Within HSE06 on r2SCAN+rVV10 geometries, a suspended 6-cation-layer-thick membrane cut parallel to the (010) plane of polar orthorhombic HfO2 (Pmn2_1) (indexed on a 3.4 × 5.1 × 3.8 Å cell, with 2 H2O taken up on each face per 26 Å² cell) (remark: this method missed its lab check; sensitive to the arrangement of H; the k-mesh can miss a band edge) is found to have an ionisation energy (from the bulk band edge, mean of both faces) of 7.22 eV. an unsupported 6-cation-layer Hf0.5Zr0.5O2 (-111) slab cleaved from the monoclinic P21/c phase (Hf and Zr in alternate planes, with 2 H2O taken up on each face, doped with 1 Si for Hf per 44 Å² cell, dopants in the second cation layer at the face with the higher vacuum level before doping) was studied in r2SCAN+rVV10 (remark: not checked against measurements; sensitive to the arrangement of H; the k-mesh can miss a band edge), where its ionisation energy (face with the higher vacuum level before doping) equals 5.94 eV, its ionisation energy (face with the lower vacuum level before doping) equals 6.57 eV, its electron affinity (face with the higher vacuum level before doping) equals 1.77 eV, its electron affinity (face with the lower vacuum level before doping) equals 2.40 eV and its theoretical band gap (counting any surface states) equals 4.17 eV. an unsupported 6-cation-layer Hf0.5Zr0.5O2 (111) slab cleaved from the monoclinic P21/c phase (Hf and Zr in alternate planes, bare, doped with 2 Gd for Hf and 1 O vacancy per 49 Å² cell, dopants in the middle layers) was studied in one-shot HSE06 on r2SCAN+rVV10 orbitals and geometries (remark: not checked against measurements; the k-mesh can miss a band edge; 4f levels left out), where its ionisation energy (face with the higher vacuum level) equals 7.87 eV, its ionisation energy (face with the lower vacuum level) equals 7.64 eV, its electron affinity (face with the higher vacuum level) equals 2.67 eV, its electron affinity (face with the lower vacuum level) equals 2.44 eV and its theoretical band gap (counting any surface states) equals 5.20 eV. Within HSE06 on r2SCAN+rVV10 geometries, a slab model of the orthorhombic Pca21 Hf0.5Zr0.5O2 (001) surface (free-standing, 3 cation layers) (polar axis c, Hf and Zr in alternate planes, 1×2 cell, with 1 × (O²⁻ added on the positive face and O²⁻ taken off on the negative face) per 53 Å² cell) (remark: this method missed its lab check; it may have no barrier to the lower form; only metastable; the k-mesh can miss a band edge) is found to have an ionisation energy (from the bulk band edge, polarization's positive face) of 9.32 eV and an ionisation energy (from the bulk band edge, polarization's negative face) of 8.49 eV. a free-standing (101) film of 6 cation layers cut from tetragonal (P42/nmc) Hf0.5Zr0.5O2 (indexed on a 3.6 × 3.6 × 5.2 Å cell, Hf and Zr in alternate planes, with 2 H2O taken up on each face, doped with 1 La for Hf and 1 interstitial H per 45 Å² cell, dopants in the middle layers) was studied in one-shot HSE06 on r2SCAN+rVV10 orbitals and geometries (remark: not checked against measurements; sensitive to the arrangement of H; the k-mesh can miss a band edge), where its ionisation energy (face with the higher vacuum level before doping) equals 7.67 eV, its ionisation energy (face with the lower vacuum level before doping) equals 6.66 eV, its electron affinity (face with the higher vacuum level before doping) equals 2.42 eV, its electron affinity (face with the lower vacuum level before doping) equals 1.41 eV and its theoretical band gap (counting any surface states) equals 5.25 eV. an isolated slab of 6 cation layers cleaved from bulk rutile GeO2 (P42/mnm) along the (101) plane (2×1 cell, with 1 × (3 O replaced by 2 N) on each face per 46 Å² cell) was studied in one-shot HSE06 on r2SCAN+rVV10 orbitals and geometries (remark: not checked against measurements; the k-mesh can miss a band edge), where its ionisation energy (mean of both faces) equals 8.40 eV, its electron affinity (mean of both faces) equals 5.21 eV and its theoretical band gap (counting any surface states) equals 3.19 eV. Within one-shot HSE06 on r2SCAN+rVV10 orbitals and geometries, a free-standing (-111) film of 6 cation layers cut from monoclinic (P21/c) ZrO2 (with 2 H2O taken up on each face, doped with 1 Si for Zr per 44 Å² cell, dopants in the outermost cation layer) (remark: not checked against measurements; includes a lasting rearrangement of the host; sensitive to the arrangement of H; the k-mesh can miss a band edge) is found to have an ionisation energy (face near the dopants) of 8.11 eV, an ionisation energy (far face) of 7.35 eV, an electron affinity (face near the dopants) of 2.70 eV, an electron affinity (far face) of 1.94 eV and a theoretical band gap (counting any surface states) of 5.41 eV. I41/amd TiO2 (anatase) as a freestanding (101) slab 6 cation layers thick (2×1 cell, bare, doped with 2 Sm for Ti and 1 O vacancy per 39 Å² cell, dopants in the second cation layer) was studied in r2SCAN+rVV10 (remark: not checked against measurements; the k-mesh can miss a band edge; 4f levels left out), where its ionisation energy (face near the dopants) equals 7.13 eV, its ionisation energy (far face) equals 7.70 eV, its electron affinity (face near the dopants) equals 4.43 eV, its electron affinity (far face) equals 5.00 eV and its theoretical band gap (counting any surface states) equals 2.70 eV.